Computed values

Within hybrid DFT (HSE06), Ag2Al2STe3 [P1, no. 1] (P1 ordering, 50% unlike pairs) is found to have a unit cell dimension a of 6.292 Å, a b of 6.173 Å, a c of 7.215 Å, a crystal density of 5.041 g/cm³ and a mean nearest-neighbour distance of 2.492 Å. LuScCu2O2Se2 [P4mm, no. 99] (-1.5% [110] uniaxial strain) was studied in DFT (r2SCAN) (remark: doubtful), where its hole effective mass mh* harmonically averaged over directions equals 0.623 m₀. Rb2CuNiCl6 [P-3m1, no. 164] (biaxial ε∥ = -1%, (0001) plane) was studied in DFT (r2SCAN) (remark: doubtful: the average over energy may be far from the value at the Fermi level itself, and can even change the other way), where its density of states within about 0.2 eV of the Fermi energy equals 0.459 states/eV per atom. As measured, unstrained InS (orthorhombic, Pnnm) has a band gap of 1.9 eV. Within DD-r2SCANH, InS [Pnnm, no. 58] (shear strain of +3% between the [010] and [001] directions) is found to have a calculated band gap of 2.34 eV.